Ag3TcCl7 (Cm) was studied in r2SCAN+rVV10 shifted to the HSE06 gap, where its calculated onset above band gap equals 0.15 eV, its onset of direct absorption at 10 per μm equals 2.27 eV, its direct absorption at 589 nm equals 0.32 per μm and its efficiency of an ideal solar cell 0.5 μm thick by direct absorption equals 18.6 %. TlOs(PO4)2 (P-3) was studied in r2SCAN shifted to the HSE06 gap, where its calculated onset above band gap equals 0.10 eV, its onset of direct absorption at 10 per μm equals 2.85 eV, its direct absorption at 589 nm equals 0.00 per μm and its efficiency of an ideal solar cell 0.5 μm thick by direct absorption equals 14.3 %. LaInPO (R-3m) was studied in r2SCAN shifted to the HSE06 gap, where its calculated onset above band gap equals 0.05 eV, its onset of direct absorption at 10 per μm equals 2.97 eV, its direct absorption at 589 nm equals 0.00 per μm and its efficiency of an ideal solar cell 0.5 μm thick by direct absorption equals 13.1 %. ordered Cd0.2Zn0.8Te (P3m1) was studied in r2SCAN shifted to the HSE06 gap with spin–orbit coupling, where its calculated onset above band gap equals 0.27 eV, its onset of direct absorption at 10 per μm equals 3.16 eV, its direct absorption at 589 nm equals 1.7 per μm and its efficiency of an ideal solar cell 0.5 μm thick by direct absorption equals 21.8 %. Pb2Mn2O5 (Pnma) was studied in r2SCAN+U shifted to the HSE06 gap, where its calculated onset above band gap equals 0.20 eV, its onset of direct absorption at 10 per μm equals 2.52 eV, its direct absorption at 589 nm equals 3.9 per μm and its efficiency of an ideal solar cell 0.5 μm thick by direct absorption equals 23.7 %. Within r2SCAN+rVV10 shifted to the HSE06 gap, HfTeSe4 (C2/m) is found to have a calculated onset above band gap of 0.21 eV, an onset of direct absorption at 10 per μm of 1.66 eV, a direct absorption at 589 nm of 41 per μm and an efficiency of an ideal solar cell 0.5 μm thick by direct absorption of 26.7 %. Na3ScSb2Se6 (C2/m) was studied in r2SCAN+rVV10 shifted to the HSE06 gap, where its calculated onset above band gap equals 0.44 eV, its onset of direct absorption at 10 per μm equals 2.21 eV, its direct absorption at 589 nm equals 0.097 per μm and its efficiency of an ideal solar cell 0.5 μm thick by direct absorption equals 15.2 %. RbZnNpTe3 (Cmcm) was studied in r2SCAN+rVV10 shifted to the HSE06 gap, where its calculated onset above band gap equals 0.17 eV, its onset of direct absorption at 10 per μm equals 2.53 eV, its direct absorption at 589 nm equals 8.0 per μm and its efficiency of an ideal solar cell 0.5 μm thick by direct absorption equals 26.5 %. Within r2SCAN shifted to the HSE06 gap, Ca4Hf4O11 (Pm) is found to have a calculated onset above band gap of 0.03 eV, an onset of direct absorption at 10 per μm of 2.38 eV, a direct absorption at 589 nm of 5.7 per μm and an efficiency of an ideal solar cell 0.5 μm thick by direct absorption of 29.6 %. Within r2SCAN shifted to the HSE06 gap, YCrS3 (Pnma) is found to have a calculated onset above band gap of 0.17 eV, an onset of direct absorption at 10 per μm of 1.70 eV, a direct absorption at 589 nm of 11 per μm and an efficiency of an ideal solar cell 0.5 μm thick by direct absorption of 28.5 %. Within r2SCAN shifted to the HSE06 gap, SrTmCuSe3 (Cmcm) (remark: 4f levels left out) is found to have a calculated onset above band gap of 0.76 eV, an onset of direct absorption at 10 per μm of 3.68 eV, a direct absorption at 589 nm of 0.00 per μm and an efficiency of an ideal solar cell 0.5 μm thick by direct absorption of 8.6 %. Within r2SCAN+U shifted to the HSE06 gap, YCoW2O8 (P2) is found to have a calculated onset above band gap of 0.10 eV, an onset of direct absorption at 10 per μm of 3.98 eV, a direct absorption at 589 nm of 5.7 per μm and an efficiency of an ideal solar cell 0.5 μm thick by direct absorption of 28.3 %.